Computed values

Compound & Case & Theory & Largest F-Ti-F angle [degrees] \\
\hline
gaseous TiF4(CO)⁻ & doublet, anion of: carbonyltetrafluorotitanium & ωB97X-D3(BJ) & 129 \\